DFT results

## Na2Bi2O2SSe [Cm]
SCAN+rVV10 results
remark: doubtful: it includes the strain energy of another functional's geometry
energy difference ΔE with respect to the P4mm ordered configuration: 1.978 meV atom⁻¹

## LuScNb2Si2 [No. 46]
r2SCAN+SOC results
remark: doubtful: it includes the strain energy of another functional's geometry
energy difference ΔE with respect to the P4mm ordered configuration: -3.091 meV atom⁻¹